Simulation summary

Formula & Space group & System & Theory & Result \\
\hline
Sc$_{4}$BiAs$_{2}$ & P2$_{1}$/m & neutral Sc vacancy (8-fold site), pure-element reservoirs, 28-atom supercell & r2SCAN+D3(BJ) & formation energy E$_{f}$ 2.4 eV \\
HfZrN$_{2}$ & P$\bar{6}$m2 & Ta on the Zr site, 1 of 9 replaced & DFT (r2SCAN) & DOS within ~0.4 eV of E$_{F}$ 0.248 states/eV per atom \\
MoRuAl & I4mm & Zn on the Al site, 1 of 9 replaced & DFT (r2SCAN) & a 2.958 angstrom; lattice parameter c 9.725 angstrom; average bond length at the dopant site (14 nearest neighbors) 2.826 angstrom; lattice volume change on a per-atom basis 0.065 % \\
NbNi$_{7}$ & P$\bar{6}$m2 & neutral Nb-on-Ni antisite (site 3 of 3), Nb-rich environment, 24 atoms per supercell & PET-OMAD-S (machine-learned potential) & formation energy E$_{f}$ 0.2 eV \\